| Crystal | System | Theory | Remark | Result |
|---|---|---|---|---|
| amorphous Ga-Zn-O with Ga:Zn = 2:1 | Ga atom (bonded to 4 O; to 5 O without the defect; 1.96 Å from the defect) at an O vacancy (charge 0; the missing O was bonded to 3 Ga; nearest metals Ga at 1.4 Å, Ga at 1.6 Å, Ga at 2.0 Å, Zn at 3.4 Å and Ga at 3.5 Å) | LAK on r2SCAN geometries | such values missed their lab check; a learned potential made the glass | ⁷¹Ga quadrupole coupling constant (C_Q) 37.4 MHz |
| amorphous Ga-Zn-O with Ga:Zn = 1:1 | Ga atom (bonded to 4 O; 3.86 Å from the defect) at an O vacancy holding two H (charge 0; as two H on metals; the missing O was bonded to 2 Ga and 1 Zn; nearest metals Ga at 1.8 Å, Zn at 2.0 Å, Zn at 3.0 Å, Zn at 3.1 Å and Ga at 3.2 Å) | LAK on r2SCAN geometries | such values missed their lab check; a learned potential made the glass; includes a lasting rearrangement of the glass | ⁷¹Ga quadrupole coupling constant (C_Q) 5.3 MHz |
| amorphous Ga-Zn-O with Ga:Zn = 5:1 | Ga atom (with a share of the trapped electrons; neighbours O at 1.84, 1.89 and 2.04 Å; H at 2.20 Å; nearest metal Ga at 2.39 Å; 1.92 Å from the defect) at an O vacancy holding one H (charge -1; as H on metal; the missing O was bonded to 3 Ga; nearest metals Ga at 1.9 Å, Ga at 2.0 Å, Ga at 2.5 Å, Ga at 2.9 Å and Zn at 3.0 Å) | HSE06 on r2SCAN geometries | such values missed their lab check; a learned potential made the glass; metals trap two of the electrons; includes a lasting rearrangement of the glass | ⁷¹Ga quadrupole coupling constant (C_Q) 40.4 MHz; quadrupolar asymmetry parameter η$_Q$ 0.63 |
| amorphous InGaZnO_x (In/Ga/Zn molar ratio 1/1/4) | Ga atom (bonded to 4 O; 2.22 Å from the defect) at interstitial H (charge -1; as H on metal; nearest metals Zn at 1.6 Å, Ga at 2.2 Å, Ga at 2.6 Å, Ga at 3.0 Å and Zn at 3.1 Å) | HSE06 on r2SCAN geometries | such values missed their lab check; a learned potential made the glass; usually not the lowest form at this charge; includes a lasting rearrangement of the glass | ⁷¹Ga quadrupole coupling constant (C_Q) 31.7 MHz |
| amorphous In-Ga-O with In:Ga = 1:5 | Ga atom (bonded to 4 O at 1.81 to 1.88 Å) (the higher in coupling of 2 such), defect-free quenched configuration #8 | LAK on r2SCAN geometries | such values missed their lab check; a learned potential made the glass | ⁷¹Ga quadrupole coupling constant (C_Q) 17.3 MHz |
| amorphous Ga$_2$O$_3$ (a-Ga$_2$O$_3$) | Ga atom (bonded to 4 O and 1 H; to 4 O without the defect; 1.97 Å from the defect) at an O vacancy holding one H (charge -1; as H on metal; the missing O was bonded to 3 Ga; nearest metals Ga at 2.0 Å, Ga at 2.0 Å, Ga at 2.6 Å, Ga at 2.7 Å and Ga at 3.0 Å) | HSE06 on r2SCAN geometries | such values missed their lab check; a learned potential made the glass; metals trap two of the electrons | ⁷¹Ga quadrupole coupling constant (C_Q) 32.1 MHz |
| amorphous In-Ga-Zn oxide (In:Ga:Zn = 1:4:1) | Ga atom (bonded to 4 O and 1 H; to 5 O without the defect; 1.93 Å from the defect) at an O vacancy holding one H (charge -1; as H on metal; the missing O was bonded to 1 In and 2 Ga; nearest metals Ga at 1.8 Å, Ga at 2.0 Å, In at 2.5 Å, Zn at 3.3 Å and Ga at 3.4 Å) | HSE06 on r2SCAN geometries | such values missed their lab check; a learned potential made the glass; it may ionize in a larger cell; metals trap two of the electrons, and in HSE06 such forms are almost never as stable as charge +1; the sign means little, as η is near 1 | ⁷¹Ga quadrupole coupling constant (C_Q) -20.1 MHz |
| amorphous In-Ga-O with In:Ga = 3:1 | Ga atom (bonded to 5 O; 3.98 Å from the defect) at an O vacancy holding one H (charge +1; as H on metal; the missing O was bonded to 3 In and 1 Ga; nearest metals In at 2.1 Å, In at 2.1 Å, Ga at 2.4 Å, In at 2.6 Å and In at 3.6 Å) | DFT-r2SCAN | such values missed their lab check; a learned potential made the glass; the sign means little, as η is near 1 | ⁷¹Ga quadrupole coupling constant (C_Q) 13.4 MHz; quadrupolar asymmetry parameter η$_Q$ 0.98 |
| amorphous InGaZnO_x (In/Ga/Zn molar ratio 3/2/1) | Ga atom (bonded to 4 O; 3.65 Å from the defect) at interstitial H (charge -1; as a hydroxyl; nearest metals Ga at 2.5 Å, In at 2.7 Å, In at 2.9 Å, In at 2.9 Å and In at 3.0 Å) | DFT-r2SCAN | such values missed their lab check; a learned potential made the glass; it may ionize in a larger cell; metals trap two of the electrons, and in HSE06 such forms are almost never as stable as charge +1; includes a lasting rearrangement of the glass | ⁷¹Ga quadrupole coupling constant (C_Q) -13.7 MHz; quadrupolar asymmetry parameter η$_Q$ 0.74 |
| amorphous In-Ga oxide (In:Ga = 1:2) | Ga atom (with a share of the trapped electrons; neighbours O at 1.84, 1.89 and 1.94 Å; nearest metal In at 2.74 Å; 1.8 Å from the defect) at an O vacancy (charge 0; the missing O was bonded to 2 In and 1 Ga; nearest metals In at 1.8 Å, Ga at 1.8 Å, In at 2.5 Å, Ga at 3.6 Å and Ga at 3.6 Å) | DFT-r2SCAN | such values missed their lab check; a learned potential made the glass | ⁷¹Ga quadrupole coupling constant (C_Q) -15.4 MHz; quadrupolar asymmetry parameter η$_Q$ 0.78 |
| amorphous InGaZnO_x (In/Ga/Zn molar ratio 1/2/1) | Ga atom (bonded to 5 O; to 4 O without the defect; 2.34 Å from the defect) at interstitial H (charge -1; as a hydroxyl; nearest metals Ga at 2.3 Å, Ga at 2.3 Å, Zn at 2.8 Å, Zn at 3.0 Å and In at 3.0 Å) | DFT-r2SCAN | such values missed their lab check; a learned potential made the glass; metals trap two of the electrons, and in HSE06 such forms are almost never as stable as charge +1; includes a lasting rearrangement of the glass | ⁷¹Ga quadrupole coupling constant (C_Q) 17.3 MHz; quadrupolar asymmetry parameter η$_Q$ 0.40 |
| amorphous In-Ga oxide (In:Ga = 1:1) | Ga atom (bonded to 5 O; 2.32 Å from the defect) at interstitial H (charge -1; as a hydroxyl; nearest metals Ga at 2.3 Å, Ga at 2.6 Å, In at 2.6 Å, In at 2.9 Å and Ga at 3.1 Å) | HSE06 on r2SCAN geometries | such values missed their lab check; a learned potential made the glass; metals trap two of the electrons, and in HSE06 such forms are almost never as stable as charge +1; includes a lasting rearrangement of the glass | ⁷¹Ga quadrupole coupling constant (C_Q) -31.4 MHz |
| amorphous Ga-Zn-O with Ga:Zn = 1:2 | Ga atom (neighbours O at 1.80, 1.86 and 1.89 Å; H at 1.61 Å; nearest metal Zn at 2.52 Å; 1.61 Å from the defect) at an O vacancy holding one H (charge +1; as H on metal; the missing O was bonded to 2 Ga and 1 Zn; nearest metals Ga at 2.1 Å, Zn at 2.3 Å, Ga at 2.4 Å, Ga at 3.0 Å and Zn at 3.2 Å) | LAK on r2SCAN geometries | such values missed their lab check; a learned potential made the glass; includes a lasting rearrangement of the glass | ⁷¹Ga quadrupole coupling constant (C_Q) 19.5 MHz; quadrupolar asymmetry parameter η$_Q$ 0.70 |
| amorphous InGaZnO_x (In/Ga/Zn molar ratio 1/3/2) | Ga atom (bonded to 4 O; 3.05 Å from the defect) at an O vacancy holding one H (charge -1; as H on metal; the missing O was bonded to 2 Ga and 1 Zn; nearest metals Ga at 1.5 Å, Ga at 1.7 Å, Zn at 2.3 Å, Ga at 3.2 Å and Ga at 3.3 Å) | LAK on r2SCAN geometries | such values missed their lab check; a learned potential made the glass; metals trap two of the electrons, and in HSE06 such forms are almost never as stable as charge +1 | ⁷¹Ga quadrupole coupling constant (C_Q) -20.1 MHz |
| amorphous In-Ga-Zn oxide (In:Ga:Zn = 2:3:1) | Ga atom (bonded to 5 O at 1.81 to 2.02 Å), defect-free, quenched sample 3 | LAK on r2SCAN geometries | such values missed their lab check; a learned potential made the glass | ⁷¹Ga quadrupole coupling constant (C_Q) -12.3 MHz |